Compound  Space group  Method  Result
Al2Ga3InP2As4  #1  PBEsol  reciprocal of the direction-averaged inverse hole effective mass 0.171 m_e; Hill shear modulus 40.84 GPa; polycrystalline Young's modulus (Hill) 103.1 GPa; ω_max(Γ) of the simulation cell 421.7 cm⁻¹; E_mix (ref. Ga2AlPAs2 and In2AlPAs2, both Cm) 8.262 meV/atom; ν_H 0.262
Cd2Cl3Br  #25  HSE06+D3(BJ)  theoretical bandgap 3.84 eV